DFT results

At the RPBE level, S at the (10-13)[1-210] symmetric tilt grain boundary in hcp Ru (one solute atom per 0.67 nm²) (remark: the same calculation in r2SCAN missed its lab check) shows an energy change on moving the solute from a substitutional site in bulk Ru to the most stable segregation site of -1.25 eV.
According to r2SCAN, Ge at the Ru(0001)/TiN(111) coincidence interface with Ti-terminated TiN (substitution at the most compressed Ru site, coverage one solute per 1.01 nm², 16 and 13 surface cells matched, relative rotation 13.9°, TiN strained 0.3% and 0.3%) (remark: not checked against measurements; an idealized interface, with no sites tried inside the TiN) has a segregation energy ΔE_seg from a bulk Ru substitutional site (negative if bound) of -0.15 eV.